Calculations on an Al₃Y₅C₄(110) slab (P4/mbm, no. 127) (Y₂C-terminated, with 2 Al beneath) with r²SCAN yield a work function of 3.00 eV.
With r²SCAN, we obtain for a chemically disordered alloy of Nb₃Te₀.₅Au₀.₅ (Pm-3n, no. 223) a mixing energy of 13.8 meV/atom, an interaction parameter of 0.221 eV per shared site, a net spin moment of 0.02 μB/atom, a density of 10.14 g/cm³ and a volume above Vegard's law of 0.2 %.
With HSE, we obtain for a Ti₂K₆O₇(001) slab (P2₁/c, no. 14) (O-terminated, with K and TiO beneath, from the bulk band edges) an ionization energy of 5.74 eV.
With r²SCAN+rVV10, we obtain for a C₆H₈ClCuN₂(100) slab (C2/c, no. 15) (H₂Cl-terminated, with 2 C beneath, from the bulk band edges) an ionization energy of 5.48 eV.